First-principles data

PET-OMAD-S (machine-learned potential) gives Ga3P2As (P3m1) (remark: without LO-TO splitting) a highest Γ-point phonon frequency of 358 cm-1.
DFT-PBE predicts that Ta2O5 (No. 25) has a lattice constant a of 3.866 angstrom, a b lattice parameter of 7.416 angstrom, a c of 6.231 angstrom, a density ρ of 8.216 g/cm³, a mean nearest-neighbour (NN) spacing of 1.949 angstrom and a minimum distance from O to its nearest neighbors of 1.929 angstrom. Experimentally, Ta2O5 (β, orthorhombic) has a density of 8.18 g/cm³.